At the LAK level, Mg_Cd⁰ (site 2 of 2) in monoclinic Mg3Cd2HgTe6 [Cm, monoclinic] (cell size N_atoms = 36) shows a calculated largest energy gap near the Fermi level of 1.554 eV and a calculated occupied-unoccupied gap of 1.554 eV.